DFT results

r²SCAN gives the (11-20) surface of MgGeN2 (space group R3m) (9.6 Å film) a mean nearest-neighbour distance of 1.853 angstrom, a height difference between the highest and lowest nuclei in the film of 8.523 angstrom and a minimum distance between any two atoms of 1.724 angstrom.

LAK predicts that an isolated sheet of In2TeS (remark: doubtful) has a valence band maximum below the vacuum level of 5.82 eV.